DFT results

| Formula | Case | Functional | Remark | Result |
|---|---|---|---|---|
| surface reaction Ru(acac)3(ads) → Ru(acac)2(ads) + acac(ads) on Ru(0001) at an initial H coverage of 7.5 nm⁻² | 1.59 nm² cell, acac: acetylacetonate | harmonic transition-state theory on rev-vdW-DF2 | this method missed its lab check on clean surfaces' barriers; DFT didn't follow the whole path; may be too fast, as any rise to the separated fragments isn't counted | lg(k_fwd/s⁻¹) at 200 °C 9.7; lg(k_fwd/s⁻¹) at 300 °C 10.2; lg(k_fwd/s⁻¹) at 400 °C 10.6 |
| c-[CH(O)CH₂CH₂CHCHCH]* + O* → c-[CH(O)CH₂CHCHCHCH]* + OH* on Mo(110) | - | harmonic transition-state theory on r2SCAN+rVV10//rev-vdW-DF2 | the same calculation in rev-vdW-DF2 missed its lab check on barriers | log10 of the forward rate coefficient in s⁻¹ per surface site at 200 °C, for unit coverages of the reactants -1.7; log10 of the forward rate coefficient in s⁻¹ per surface site at 300 °C, for unit coverages of the reactants 0.9; log10 of the forward rate coefficient in s⁻¹ per surface site at 400 °C, for unit coverages of the reactants 2.7; log10 of the reverse rate constant in s⁻¹ at 300 °C, per site at unit coverages 5.1 |
| hydrogen transfer from adsorbed CHOH to the Si-terminated (101̄1) surface of hexagonal MoSi₂ to form adsorbed HCO | - | harmonic transition-state theory on RPBE//rev-vdW-DF2 | - | lg(k_fwd/s⁻¹) at 200 °C 3.0; lg(k_fwd/s⁻¹) at 300 °C 4.7; lg(k_fwd/s⁻¹) at 400 °C 5.8; log10 of the reverse rate constant in s⁻¹ at 300 °C, per site at unit coverages 1.1 |
| elementary step Ir(CO)₂* + * → Ir(CO)* + CO* on Ir(211) | - | harmonic transition-state theory on optB88-vdW//rev-vdW-DF2 | the same calculation in rev-vdW-DF2 missed its lab check on barriers | lg(k_fwd/s⁻¹) at 200 °C 12.2; lg(k_fwd/s⁻¹) at 300 °C 12.3; lg(k_fwd/s⁻¹) at 400 °C 12.4; log10 of the reverse rate constant in s⁻¹ at 300 °C, per site at unit coverages 8.9 |